Calculated properties

| compound | symmetry | case | expt. | theory | result |
|---|---|---|---|---|---|
| Fe$_3$Al (triiron aluminide) | I4/mmm | - | Fe3Al (Fm-3m): saturation moment per atom 1.3 μB | DFT (r2SCAN) | net spin moment 1.7 Bohr magnetons per atom |
| MgBi4O8 | P1 | - | - | r²SCAN+D3(BJ)-ATM | calculated widest band gap in the vicinity of the Fermi level 1.208 eV; calculated HOMO-LUMO gap 1.105 eV |
| VW$_3$N$_4$ | Imm2 | - | - | SevenNet-l3i5 (machine-learned potential) | G$_H$ 90.80 GPa; Hill-averaged Young's modulus 246.6 GPa; Poisson's ratio ν$_H$ in the Hill approximation 0.358; polycrystalline longitudinal sound velocity 5.500 km s⁻¹; transverse acoustic velocity v$_T$ in polycrystalline form 2.589 km s⁻¹; θ$_D$^el 401.5 K |
| CsGaSe$_2$ | C2/c | neutral Ga vacancy (V$_{\mathrm{Ga}}$), 32-atom cell | - | r²SCAN+D3(BJ) | calculated widest band gap in the vicinity of the Fermi level 1.762 eV; calculated HOMO-LUMO gap 0.131 eV |